Simulation summary

cubic BN, S at the N position adjacent to C at the N position, charge +1, spin 1/2, about Cs symmetry, nucleus: B with 4 N at 1.56 to 1.58 Å, 3.97 Å from the atom with the most spin
functional: HSE06
remark: in a test radical the isotropic part was over 25% off the all-electron value
isotropic ¹¹B hyperfine coupling constant: 3.28 MHz
dipolar hyperfine coupling T of ¹¹B (A∥ = a_iso + 2T): 2.09 MHz